formula; space group; system; functional; remark; result; measured
TaPt2; Pnma; (001) face, 17.0 Å film; HISS; -; D(E) averaged from about 0.2 eV below to about 0.2 eV above EF 0.322 states/eV per atom; -
Ag2Cu3Al2; P3m1; In_Al center (site 3 of 4), 25% In; SCAN; -; D(E) averaged from about 0.4 eV below to about 0.4 eV above EF 0.230 states/eV per atom; -
V2RhGa; I4/mmm; In substituting for Ga, 1 in 8; HSE06; -; ΔE_sub 1.45 eV; -
RuRhPt2Al4; P4mm; (110) surface, 6.5 Å film; r²SCAN; -; D(E) averaged from about 0.2 eV below to about 0.2 eV above EF 0.339 states/eV per atom; -
PdNi2Sn4; R-3m; (0001) face, 8.9 Å film; r²SCAN; -; surface energy 0.91 J/m^2; -
Rb2HgGeSe4; I-42m; (001) face, 13.8 Å film; r2SCAN+D3(BJ)+SOC; doubtful: it includes the strain energy of another functional's geometry; surface energy 0.73 J/m^2; -
Al2BAs3; Imm2; -; HSE06; -; "lattice constant a 3.760 Å; lattice constant b 11.42 Å; c 5.464 Å; density ρ 4.099 g/cc; average nearest-neighbor distance 2.216 Å; separation of the closest pair of atoms 2.083 Å"; -
Au6Zn8Sn; R-3; Ga_Zn center (6-fold site), 1 in 16; vdW-DF; doubtful; D(E) averaged from about 0.4 eV below to about 0.4 eV above EF 0.236 states/eV per atom; -
D022 VPt3; I4/mmm; Cu_V center, 1 in 8; GGA-PBEsol; -; D(E) averaged from about 0.4 eV below to about 0.4 eV above EF 0.968 states/eV per atom; -
MgTaRuCo; F-43m; Ir_Co center, 1 in 8; GGA-PBEsol; -; ΔE_sub -1.02 eV; -
FeRh2S4; I41/amd; In_Fe center, 1 in 4; HSE06; doubtful: the cell isn't fully relaxed; "D(E) averaged from about 0.4 eV below to about 0.4 eV above EF 0.223 states/eV per atom; DOS spin polarization near EF -68.59 %; net spin magnetic moment per cell 11.07 μB; maximum local spin moment 3.529 μB"; -
half-Heusler MgNiSb; -; Cd_Mg center, 12.5% Cd; HISS; -; D(E) averaged from about 0.4 eV below to about 0.4 eV above EF 0.338 states/eV per atom; -
ScSnTe; P4/nmm; -; LDA; -; minimum optical phonon frequency ω_min at the Γ point (imaginary modes negative) 41.31 1/cm; -
wolframite-type magnesium molybdate; -; -; r2SCAN+D3(BJ)-ATM; -; E_form -2.50 eV atom⁻¹; MgMoO4 (C2/m): formation enthalpy = -1400.1 kJ/mol (298 K)
K2MnI5; I4mm; -; SevenNet-l3i5 (machine-learned potential); -; volume per atom 45.2 Å³/atom; -
HfFeB4; Cmmm; neutral C interstitial, 24-atom cell; optB86b-vdW; -; D(E) averaged from about 0.4 eV below to about 0.4 eV above EF 0.366 states/eV per atom; -
HfPdSb; Pnma; (010) face, 6.5 Å film; HSE06; -; D(E) averaged from about 0.2 eV below to about 0.2 eV above EF 0.321 states/eV per atom; -
BaAs2Te2Se6; P-1; (110) face, 13.0 Å film; HSEsol; -; CBM depth below vacuum 3.83 eV; -
NaBeP; P-6m2; -; LDA; -; reciprocal of the direction-averaged inverse hole effective mass 0.586 m₀; -
Ba2WAlO6; I4/mmm; neutral V_Ba center, 30-atom cell; r²SCAN; -; "mean outward NN displacement Δr around the defect 0.015 Å; greatest distance moved by any host atom 0.092 Å"; -
CaYSeS; R3m; (11-20) face, 9.9 Å film; HISS; -; vacuum work function 2.34 eV; -
TaPtTe5; P21/m; neutral V_Ta center, 28-atom cell; r²SCAN; -; D(E) averaged from about 0.4 eV below to about 0.4 eV above EF 0.335 states/eV per atom; -
LiScAuAl; F-43m; -; WC; -; reciprocal of the direction-averaged inverse hole effective mass 0.398 m₀; -
La2Pt8P; Cm; neutral La-on-Pt antisite (site 2 of 5), 33-atom cell; r²SCAN; -; D(E) averaged from about 0.4 eV below to about 0.4 eV above EF 0.477 states/eV per atom; -
GaAl4P2As3; R3m; (11-20) surface, 7.9 Å film; r2SCAN+SOC; -; ionization potential (IP) 5.67 eV; -
LaScAgGa; F-43m; (110) surface, 7.6 Å film; r²SCAN; -; D(E) averaged from about 0.2 eV below to about 0.2 eV above EF 0.901 states/eV per atom; -
Al2B2PSb2As; Cm; -; r²SCAN; -; "density ρ 4.412 g/cc; average nearest-neighbor distance 2.237 Å; mean bond length at the As site for 4-fold coordination 2.307 Å; mean bond length at the Sb site for 4-fold coordination 2.469 Å"; -
A15 Nb3Al; Pm-3n; Li substituting for Al, 12.5% Li; r²SCAN; -; D(E) averaged from about 0.4 eV below to about 0.4 eV above EF 1.194 states/eV per atom; -
YbNi2Si2; I4/mmm; (100) face, 7.8 Å film; MS1; -; vacuum work function 4.13 eV; -
TaSn2S4Se2; -; 2D sheet; WC; -; vacuum work function 5.51 eV; -
Ba5Ga5Si; P-6m2; neutral Si_Ga center (4-fold site), 33-atom cell; GGA-PBEsol; -; D(E) averaged from about 0.4 eV below to about 0.4 eV above EF 0.421 states/eV per atom; -
LaScNi2Sn2; P-3m1; (10-10) face, 11.5 Å film; HSE06; -; vacuum work function 4.64 eV; -